orthorhombic AlRhCe in Pnma, no. 62 by r2SCAN meta-GGA -> density 7.56 g/cm³, energy above competing phases -30 meV/atom, cohesive energy 5.22 eV/atom, states at Fermi level 1.11 per eV per atom
tetragonal Ga2CuAsTe2 in I-4m2, no. 119 by r²SCAN+rVV10 -> density 5.81 g/cm³, energy above competing phases 17 meV/atom, cohesive energy 3.37 eV/atom
cubic HfSr6O8 in Fm-3m, no. 225 by r2SCAN meta-GGA -> density 5.31 g/cm³, energy above competing phases 24 meV/atom, cohesive energy 5.83 eV/atom
NaGaTe2 in P1, no spin by r2SCAN meta-GGA -> density 4.37 g/cm³, cohesive energy 2.77 eV/atom
Zr3TlC2 in P63/mmc by r2SCAN meta-GGA -> density 8.31 g/cm³, energy above competing phases -15 meV/atom, cohesive energy 6.60 eV/atom, states at Fermi level 0.26 per eV per atom
Sc3Te2Se in C2/m by r²SCAN+rVV10 -> density 5.52 g/cm³, energy above competing phases 65 meV/atom, cohesive energy 4.85 eV/atom, states at Fermi level 0.39 per eV per atom
monoclinic Ta22Cu3S36 in Cm, no. 8 by r2SCAN meta-GGA -> density 7.95 g/cm³, energy above competing phases 50 meV/atom, cohesive energy 5.94 eV/atom, states at Fermi level 0.28 per eV per atom
monoclinic Zr5Se8 in Cm, no. 8 by r²SCAN+rVV10 -> density 5.88 g/cm³, energy above competing phases 78 meV/atom, cohesive energy 5.46 eV/atom, states at Fermi level 0.45 per eV per atom